First-principles data

- cubic ordered Mg<sub>0.125</sub>Zn<sub>0.875</sub>Se [F-43m, cubic], point defect Ir<sub>Mg</sub>, alloy with an ordered atomic arrangement: DD-RSH-CAM zero-phonon line energy E<sub>ZPL</sub> for capture of an electron by the defect with charge +1 2.30 eV, relaxation energy for electron capture in charge state +1 0.40 eV, mean phonon energy of the q → q − 1 electron-capture transition with q = +1 25 meV, lower-bound Huang-Rhys factor for capture of an electron by the defect with charge +1 16.1, configuration-coordinate crossing-point barrier for electron capture by the +1 charge state 2.27 eV, PL peak position for radiative electron capture by the +1 charge state 1.90 eV
- YAG garnet, point defect Au<sub>Al</sub>, substitutional on Wyckoff letter d (multiplicity 24), surrounded by 4 oxygen atoms averaging 1.77 Å away: hybrid DFT (HSE06) zero-phonon line energy E<sub>ZPL</sub> for capture of an electron by the defect with charge 0 3.35 eV, relaxation energy for electron capture in charge state 0 1.97 eV, mean phonon energy of the q → q − 1 electron-capture transition with q = 0 64 meV, lower-bound Huang-Rhys factor for capture of an electron by the defect with charge 0 30.8, configuration-coordinate crossing-point barrier for electron capture by the 0 charge state 0.24 eV, PL peak position for radiative electron capture by the 0 charge state 1.37 eV
- Al4Sb3As [P-43m], Sn on Sb's site, an ordered alloy: hybrid DFT (HSE06) (remark: not converged with the cell's size; not checked against measurements) zero-phonon line energy E<sub>ZPL</sub> for capture of an electron by the defect with charge 0 1.06 eV, relaxation energy for electron capture in charge state 0 0.18 eV, mean phonon energy of the q → q − 1 electron-capture transition with q = 0 33 meV, lower-bound Huang-Rhys factor for capture of an electron by the defect with charge 0 5.5, configuration-coordinate crossing-point barrier for electron capture by the 0 charge state 1.10 eV, PL peak position for radiative electron capture by the 0 charge state 0.88 eV
- Zn4SeS3 [P-43m], Pb on Zn's site, an ordered alloy: hybrid DFT (HSE06) zero-phonon line energy E<sub>ZPL</sub> for capture of an electron by the defect with charge +1 2.01 eV, relaxation energy for electron capture in charge state +1 0.43 eV, mean phonon energy of the q → q − 1 electron-capture transition with q = +1 33 meV, lower-bound Huang-Rhys factor for capture of an electron by the defect with charge +1 13.0, configuration-coordinate crossing-point barrier for electron capture by the +1 charge state 1.48 eV, PL peak position for radiative electron capture by the +1 charge state 1.59 eV
- tetragonal ordered Ga<sub>0.5</sub>Al<sub>0.5</sub>Sb [P-4m2, tetragonal], point defect W<sub>i</sub>, alloy with an ordered atomic arrangement: r2SCAN+rVV10 with HSE06 band edges (remark: a lower state may be missing) zero-phonon line energy E<sub>ZPL</sub> for capture of an electron by the defect with charge +1 0.58 eV, relaxation energy for electron capture in charge state +1 0.08 eV, emission FWHM at 300 K for electron capture in charge state +1 0.15 eV
- cubic ordered Ga<sub>0.75</sub>Al<sub>0.25</sub>P [P-43m, cubic], point defect Li<sub>Ga</sub>, alloy with an ordered atomic arrangement: r2SCAN with HSE06 band edges zero-phonon line energy E<sub>ZPL</sub> for capture of an electron by the defect with charge -1 1.53 eV, relaxation energy for electron capture in charge state -1 0.17 eV, mean phonon energy of the q → q − 1 electron-capture transition with q = -1 38 meV, lower-bound Huang-Rhys factor for capture of an electron by the defect with charge -1 4.4, configuration-coordinate crossing-point barrier for electron capture by the -1 charge state 2.72 eV, emission FWHM at 300 K for electron capture in charge state -1 0.24 eV
- InAl3P4 [P-43m], Co on Al's site, an ordered alloy: DD-RSH-CAM (remark: this method missed its lab check on levels) zero-phonon line energy E<sub>ZPL</sub> for capture of an electron by the defect with charge 0 2.20 eV, relaxation energy for electron capture in charge state 0 0.17 eV, mean phonon energy of the q → q − 1 electron-capture transition with q = 0 35 meV, lower-bound Huang-Rhys factor for capture of an electron by the defect with charge 0 4.8, configuration-coordinate crossing-point barrier for electron capture by the 0 charge state 6.06 eV, PL peak position for radiative electron capture by the 0 charge state 2.03 eV
- wurtzite beryllium oxide [P6<sub>3</sub>mc, hexagonal], point defect Au<sub>Be</sub>: DD-RSH-CAM (remark: this method missed its lab check on levels) zero-phonon line energy E<sub>ZPL</sub> for capture of an electron by the defect with charge 0 7.02 eV, relaxation energy for electron capture in charge state 0 1.32 eV, mean phonon energy of the q → q − 1 electron-capture transition with q = 0 96 meV, lower-bound Huang-Rhys factor for capture of an electron by the defect with charge 0 13.7, configuration-coordinate crossing-point barrier for electron capture by the 0 charge state 6.17 eV, PL peak position for radiative electron capture by the 0 charge state 5.70 eV
- cubic zinc telluride [F-43m, cubic], point defect Bi<sub>Te</sub>: r2SCAN+rVV10 with HSE06 band edges (remark: this method missed its lab check on levels) zero-phonon line energy E<sub>ZPL</sub> for capture of an electron by the defect with charge 0 1.66 eV, relaxation energy for electron capture in charge state 0 0.16 eV, mean phonon energy of the q → q − 1 electron-capture transition with q = 0 21 meV, lower-bound Huang-Rhys factor for capture of an electron by the defect with charge 0 7.6, configuration-coordinate crossing-point barrier for electron capture by the 0 charge state 3.48 eV, emission FWHM at 300 K for electron capture in charge state 0 0.22 eV
- ferroelectric lithium niobate, point defect K<sub>Li</sub>: r2SCAN with HSE06 band edges (remark: the carriers may be the host's own; a charge may not be stable) zero-phonon line energy E<sub>ZPL</sub> for capture of an electron by the defect with charge +4 3.35 eV, relaxation energy for electron capture in charge state +4 2.45 eV
- ceria (CeO2) [Fm-3m], interstitial Fe: hybrid DFT (HSE06) (remark: a lower state may be missing; this method missed its lab check on levels) zero-phonon line energy E<sub>ZPL</sub> for capture of an electron by the defect with charge +3 1.95 eV, relaxation energy for electron capture in charge state +3 0.88 eV, mean phonon energy of the q → q − 1 electron-capture transition with q = +3 52 meV, configuration-coordinate crossing-point barrier for electron capture by the +3 charge state 0.33 eV, PL peak position for radiative electron capture by the +3 charge state 1.07 eV, emission FWHM at 300 K for electron capture in charge state +3 0.58 eV
- MgZnO2 [Pmc21], K on Zn's site, an ordered alloy: r2SCAN with HSE06 band edges + a polaron self-interaction correction (remark: this method missed its lab check on levels) zero-phonon line energy E<sub>ZPL</sub> for capture of an electron by the defect with charge 0 2.40 eV, relaxation energy for electron capture in charge state 0 0.88 eV, mean phonon energy of the q → q − 1 electron-capture transition with q = 0 54 meV, lower-bound Huang-Rhys factor for capture of an electron by the defect with charge 0 16.4, configuration-coordinate crossing-point barrier for electron capture by the 0 charge state 0.65 eV, emission FWHM at 300 K for electron capture in charge state 0 0.58 eV